Computed values

According to rev-vdW-DF2, SiH3(NMe2) adsorbed on bare θ-TaN(0001), ending in Ta (coverage 1.12 per nm², reacted: split into SiH2 (on Ta), H (on Ta) and C2H6N (on Ta), 1 Si-H and 1 Si-N bonds opened) (remark: the same calculation in r2SCAN+rVV10 missed its lab check; the surface is metastable, as it has a lower form; other products may be lower) has an adsorption energy of the reacted state relative to the gas-phase molecule (negative if exothermic) of -4.71 eV.